The etch step (*O)2(*SiF)SiF + HF(g) → (*O)2SiF2 + *SiHF (HF breaking the Si-Si dimer bond; O inserted in two of its back bonds) on F-terminated Si(100)-(2×1) (one F per dimer atom) (simulation box with 1.18 nm² in-plane area) was studied in transition-state theory on HSE06-D3(BJ)//r2SCAN+rVV10 with a ωB97M-V cluster correction (remark: r2SCAN+rVV10 missed its lab check on barriers), where its base-10 logarithm of the reaction rate in s⁻¹ per unoccupied site, starting from the gaseous reactant at 1 Torr and 25 °C equals -22.3, its base-10 logarithm of the reaction rate in s⁻¹ per unoccupied site, starting from the gaseous reactant at 1 Torr and 250 °C equals -11.5, its base-10 logarithm of the reaction rate in s⁻¹ per unoccupied site, starting from the gaseous reactant at 1 Torr and 600 °C equals -5.6, its log₁₀[k(25 °C)/s⁻¹] for reaction from the adsorbed complex equals -16.3 and its log₁₀[k(250 °C)/s⁻¹] for reaction from the adsorbed complex equals -4.0.